crystal; symmetry; case; theory; remark; result; measured
RuAlLa; Imma, orthorhombic; at a (001) biaxial strain of +2.25%, indices referred to the ordered structure's axes; DFT (PBE); -; density of states within about 0.4 eV of the Fermi level 0.699 states/eV per atom; -
sulvanite-type copper tantalum sulfide; P4̄3m, cubic; antimony incorporated on the sulfur sublattice (Sb(S)), substituted fraction x = 1/16; DFT (PBE); doubtful: the moment doesn't fit the electron count, so bands are partly filled on this k-mesh; "net spin moment of the cell 0.531 μB; largest spin moment on one atom 0.062 μB"; -
calcite-type aluminium orthoborate; -; zinc incorporated on the aluminum sublattice (Zn(Al)), substituted fraction x = 1/8; r2SCANh; -; "calculated widest gap near the Fermi level 7.433 eV; calculated gap between filled and empty levels 0.000 eV; net spin moment of the cell 1 μB; largest spin moment on one atom 0.074 μB"; -
gold; -; (111) facet, slab thickness = 7.1 Å; DFT (PBE); doubtful: it includes the strain energy of another functional's geometry; surface energy 0.58 J/m²; Au (fcc, Fm-3m): mean surface energy = 1.4 J/m²